When monoclinic BiNaSe2 in #15 is calculated with r2SCAN meta-GGA, the high-frequency dielectric constant ε∞ is 11.62, the lowest zone-center optical phonon frequency is 43 1/cm, the maximum phonon frequency ω_max at Γ (with NAC) is 191 1/cm and the mean polar phonon frequency is 74 1/cm.
We ran HSE06 hybrid DFT on orthorhombic AuLiTe in #63 and found that its high-frequency dielectric constant ε∞ is 6.06, its lowest zone-center optical phonon frequency is -12 1/cm and its maximum phonon frequency ω_max at Γ (with NAC) is 365 1/cm.
When orthorhombic CaS2C2N2 in #71 is calculated with r2SCAN meta-GGA, the high-frequency dielectric constant ε∞ is 3.32.
We ran r2SCAN meta-GGA on beta-PbO in #57 and found that its high-frequency dielectric constant ε∞ is 6.21.
We ran r2SCAN meta-GGA on tetragonal SnNa4S4 in #114 and found that its high-frequency dielectric constant ε∞ is 3.86.
We ran r2SCAN meta-GGA on trigonal ordered Na0.5Li1.5ZrN2 in #164 and found that its high-frequency dielectric constant ε∞ is 6.75, its lowest zone-center optical phonon frequency is 87 1/cm, its maximum phonon frequency ω_max at Γ (with NAC) is 670 1/cm, its lowest IR-active phonon frequency is 101 1/cm and its static birefringence is 3.59.
When monoclinic MoHgSr2O6 in #12 is calculated with r2SCAN meta-GGA, the high-frequency dielectric constant ε∞ is 5.57, the lowest zone-center optical phonon frequency is -40 1/cm and the maximum phonon frequency ω_max at Γ (with NAC) is 771 1/cm.
When double perovskite ZrMgLa2O6 is calculated with DFT (PBEsol), the high-frequency dielectric constant ε∞ is 4.88, the lowest zone-center optical phonon frequency is 86 1/cm, the maximum phonon frequency ω_max at Γ (with NAC) is 739 1/cm and the mean polar phonon frequency is 157 1/cm.
We ran r2SCAN meta-GGA on orthorhombic ZrCuNaS3 in #63 and found that its high-frequency dielectric constant ε∞ is 7.97.
We ran r2SCAN meta-GGA on Be(N3)Cl in Pnna and found that its high-frequency dielectric constant ε∞ is 2.50.
We ran HSE06 hybrid DFT on cubic YLiRb2F6 in #225 and found that its high-frequency dielectric constant ε∞ is 2.09, its lowest zone-center optical phonon frequency is 66 1/cm and its maximum phonon frequency ω_max at Γ (with NAC) is 481 1/cm.
We ran r2SCAN meta-GGA on K3TcO2(CN)4 in P-1 and found that its high-frequency dielectric constant ε∞ is 2.54.
We ran r2SCAN meta-GGA on monoclinic ordered In0.5Ga0.5S in #8 and found that its high-frequency dielectric constant ε∞ is 6.69.
We ran r2SCAN meta-GGA on monoclinic SbS2 in #12 and found that its high-frequency dielectric constant ε∞ is 7.82, its lowest zone-center optical phonon frequency is 24 1/cm, its maximum phonon frequency ω_max at Γ (with NAC) is 480 1/cm and its mean polar phonon frequency is 24 1/cm.
When LuOF in P21/c is calculated with r2SCAN meta-GGA, the high-frequency dielectric constant ε∞ is 3.14, the lowest zone-center optical phonon frequency is 72 1/cm and the maximum phonon frequency ω_max at Γ (with NAC) is 650 1/cm.
When monoclinic NbSe2I2 in #12 is calculated with r2SCAN meta-GGA, the high-frequency dielectric constant ε∞ is 6.82.
When Bi2ScGaO6 in R3 is calculated with HSE06 hybrid DFT, the high-frequency dielectric constant ε∞ is 5.01, the lowest zone-center optical phonon frequency is 73 1/cm and the maximum phonon frequency ω_max at Γ (with NAC) is 697 1/cm.
We ran r2SCAN meta-GGA on NaBaBN2 in P4/nmm and found that its high-frequency dielectric constant ε∞ is 3.75, its lowest zone-center optical phonon frequency is -59 1/cm and its maximum phonon frequency ω_max at Γ (with NAC) is 1792 1/cm.
When ZnAl2SiP4 in Pmc21 is calculated with r2SCAN meta-GGA, the high-frequency dielectric constant ε∞ is 8.38.
Experiment gives SnO2 (P42/mnm) an electronic permittivity of 4.1 (approximate value). We ran DFT-LDA on SnO2 in C2/m and found that its high-frequency dielectric constant ε∞ is 4.30, its lowest zone-center optical phonon frequency is 103 1/cm, its maximum phonon frequency ω_max at Γ (with NAC) is 754 1/cm and its total width of the hyperbolic bands is 419 1/cm.
We ran r2SCAN meta-GGA on K2Si4O9 in P63/m and found that its high-frequency dielectric constant ε∞ is 2.61, its wavenumber of the softest optical phonon is 90 1/cm, its maximum phonon frequency ω_max at Γ (with NAC) is 1206 1/cm and its Pekar factor 1/ε∞ − 1/ε_0 is 0.239.
We ran r2SCAN meta-GGA on monoclinic UBaNa2OS4 in #6 and found that its high-frequency dielectric constant ε∞ is 6.13, its wavenumber of the softest optical phonon is 34 1/cm, its maximum phonon frequency ω_max at Γ (with NAC) is 641 1/cm and its Na vibrational wavenumber (in phase with its own images) is 131 1/cm.
When KLi6I7 in Cmc21 is calculated with r2SCAN meta-GGA, the high-frequency dielectric constant ε∞ is 2.94.
When orthorhombic BiMg2O6P in #62 is calculated with r2SCAN meta-GGA, the high-frequency dielectric constant ε∞ is 3.32, the lowest zone-center optical phonon frequency is 43 1/cm, the maximum phonon frequency ω_max at Γ (with NAC) is 1148 1/cm, the lowest IR-active phonon frequency is 77 1/cm and the static birefringence is 1.27.
We ran r2SCAN meta-GGA on Nd8Ti9O24S6 in C2/m and found that its high-frequency dielectric constant ε∞ is 5.89, its wavenumber of the softest optical phonon is -122 1/cm, its maximum phonon frequency ω_max at Γ (with NAC) is 950 1/cm, its maximum principal value of the titanium Born effective charge tensor is 9.36 e and its maximum refractive index n over all polarization directions is 2.45.
We ran r2SCAN meta-GGA on orthorhombic VCsO3 in #57 and found that its high-frequency dielectric constant ε∞ is 3.08, its wavenumber of the softest optical phonon is 35 1/cm, its maximum refractive index n over all polarization directions is 1.80 and its maximum principal value of the vanadium Born effective charge tensor is 4.50 e.
We ran r2SCAN meta-GGA on monoclinic HfCl2F2 in #13 and found that its high-frequency dielectric constant ε∞ is 2.58.
When monoclinic Be2Bi2O5 in #15 is calculated with r2SCAN meta-GGA, the high-frequency dielectric constant ε∞ is 5.47, the lowest zone-center optical phonon frequency is -39 1/cm and the maximum phonon frequency ω_max at Γ (with NAC) is 898 1/cm.
When cubic Sn2La2O7 in #227 is calculated with r2SCAN meta-GGA, the high-frequency dielectric constant ε∞ is 4.19, the lowest zone-center optical phonon frequency is 68 1/cm, the maximum phonon frequency ω_max at Γ (with NAC) is 686 1/cm and the mean polar phonon frequency is 185 1/cm.
We ran r2SCAN meta-GGA on rhombohedral BiSbSe2S in #160 and found that its high-frequency dielectric constant ε∞ is 16.74.
We ran r2SCAN meta-GGA on rhombohedral Be2SrK2F8 in #166 and found that its high-frequency dielectric constant ε∞ is 2.04.
When CsAuS2 in P4/mbm is calculated with r2SCAN meta-GGA, the high-frequency dielectric constant ε∞ is 5.75.